Calculated properties

At the B3LYP level, cadmium aluminate in P$\bar{4}$2m shows an elastic modulus C$_{33}$ of 181.2 GPa, an elastic modulus C$_{44}$ of 40.30 GPa and a Poisson's ratio (Voigt–Reuss–Hill average) of 0.319.
According to GGA-PBEsol, CsCdGaCl$_{6}$ (cesium cadmium gallium chloride) in P312 has an elastic modulus C$_{33}$ of 20.99 GPa, an elastic modulus C$_{44}$ of 6.39 GPa, a Poisson's ratio (Voigt–Reuss–Hill average) of 0.336, an aggregate compressional wave velocity V$_{P}$ of 2.944 km s⁻¹, a transverse sound velocity v$_{t}$ of the polycrystalline aggregate of 1.464 km s⁻¹ and an elastic-constant Debye temperature T$_{D}$ of 155.2 K.
At the GGA-PBEsol level, Li₂ZnGeS₄ in I-42m shows an elastic modulus C$_{33}$ of 64.43 GPa, an elastic modulus C$_{44}$ of 20.27 GPa, a Poisson's ratio (Voigt–Reuss–Hill average) of 0.315, an aggregate compressional wave velocity V$_{P}$ of 5.030 km s⁻¹, a transverse sound velocity v$_{t}$ of the polycrystalline aggregate of 2.616 km s⁻¹ and an elastic-constant Debye temperature T$_{D}$ of 324.4 K.
At the GGA-PBEsol level, LaAgTe (lanthanum silver telluride) in P4/nmm shows an elastic modulus C$_{33}$ of 73.72 GPa, an elastic modulus C$_{44}$ of 1.48 GPa and a Poisson's ratio (Voigt–Reuss–Hill average) of 0.420.